Simulation summary

We ran r2SCAN on Sc2HfTaCN3 (P4mm) and found that its bulk modulus B is 259 GPa.